Calculations on orthorhombic LiIrB (space group Fddd) (r2SCAN structure, axes a < b < c) with r2SCAN yield a resistivity–mean free path product for transport along a, constant-λ approximation of 56.5 ×10⁻¹⁶ Ω m², a ρλ along the b axis at constant λ of 41.7 ×10⁻¹⁶ Ω m², a resistivity–mean free path product for transport along c, constant-λ approximation of 80.6 ×10⁻¹⁶ Ω m² and a ρ_0λ from the directionally averaged conductivity in the constant-mean-free-path approximation of 55.5 ×10⁻¹⁶ Ω m².